GeSiPTe glass (atomic ratio Ge:Si:P:Te = 26:7:14:53) by DFT (r2SCAN) (remark: a learned potential made the glass) -> zero-frequency dielectric constant 23.789
amorphous Si95Mg5 oxide by r2SCAN+rVV10 (remark: a learned potential made the glass) -> mass density 2.243 g/cc, elastic modulus (E) 72.416 GPa, mean coordination of the cations 4.000, bond length (mean) 1.640 Å, E_form -2.967 eV/atom